Computed values

According to MACE-MPA-0 (machine-learned potential), Lu2Sc4Zn5Si in C2/m, no. 12 has a shear modulus (Hill average) of 37.34 GPa, a Young's modulus (Hill average) of 94.52 GPa, a highest zone-centre vibration of the computed cell of 248.2 cm⁻¹, an energy of mixing from Sc6Zn5Si and Lu6Zn5Si in the Cmmm structure of 6.013 meV/atom, a Poisson's ratio (Hill average) of 0.266 and a longitudinal speed of sound in a polycrystal of 4.286 km/s. At the r2SCAN level, a Sn atom occupying a Pd lattice site in PdCuGaO4 in Imma, no. 74 (1-in-4 replacement) shows a substitution energy of -3.06 eV. At the vdW-DF-cx level, an As atom occupying a N lattice site in Ti2ZnN MAX phase (1-in-8 replacement) shows a density of states within about 0.4 eV of the Fermi level of 0.584 states/eV per atom. At the optPBE-vdW level, Ti2W2AlC3 in P-6m2, no. 187 shows a density of states within about 0.4 eV of the Fermi level of 0.524 states/eV per atom. At the HSE06 level, a (010) film of TiPt2 (with a thickness of about 8 Å) shows a density of states within about 0.2 eV of the Fermi level of 0.759 states/eV per atom. At the SCAN level, a neutral Nb-on-Al antisite in AlNbO4 in P2/c (48-atom cell, from the pure elements) (remark: doubtful: it includes the strain energy of another functional's geometry) shows a defect formation energy of 2.90 eV. According to r²SCAN+rVV10, Ti2Cr2C3N in R-3m, no. 166 has a volume of 9.0 Å³/atom. At the PBEsol+SOC level, NpIr2Si2 in P4/nmm, no. 129 (remark: not the ground state) shows a calculated band gap of 0.00 eV. According to HSEsol, the (100) face of PuOBr (plutonium(III) oxybromide) in P4/nmm, no. 129 (film thickness 4.0 Å) has a calculated band gap of 2.61 eV. According to r²SCAN+D3(BJ), the YNbN2O (010) surface in Pmc21, no. 26 (film thickness 12.3 Å) has a surface energy of 1.19 J/m2. At the HISS level, a (001) film of Mg4In5Ga (about 14 Å thick (on the ordered crystal's own axes)) shows a work function of 3.90 eV. At the vdW-DF-C09 level, Hg3Zn3Se3STe2 in Cm, no. 8 (remark: doubtful: it includes the strain energy of another functional's geometry) shows an energy of mixing from Hg3Zn3Se4Te2 and Hg3Zn3S4Te2 in the Cm structure of -3.990 meV/atom.